{"formula": "thermal ALD of Pt on Pt(111) from Pt(acac)2, then O2, then CH3OH", "case": "doses: 10 Pa for 2 s then 100 Pa for 10 s then 100 Pa for 10 s, with 5 s purges, acac: acetylacetonate", "xc": "a mean-field microkinetic model on r2SCAN+rVV10//rev-vdW-DF2 (worse than guessing on published processes)", "remark": "this model missed its lab check; depends on steps whose barriers are unknown; the model has no sink for the precursor's carbon, so any that stays limits growth; self-limited growth, with solid C favoured", "net growth per cycle (GPC) of Pt at 200 °C [atoms/nm²]": 1.1, "net growth per cycle (GPC) of Pt at 300 °C [atoms/nm²]": 1.6}